MnFe3Co2Ni10 (Pmm2), close pair
functional: SevenNet-0 (machine-learned potential)
remark: doubtful: the cells may differ in a second way, such as a distortion that only some of them made, so their differences needn't come from the stated change
energy of the pair relative to the two isolated defects: -0.228 eV

W2CrMoO12 (Cm), two-dimensional (2D) nanosheet, 1 layer
functional: r²SCAN+rVV10
cleaving energy: 0.42 J/m²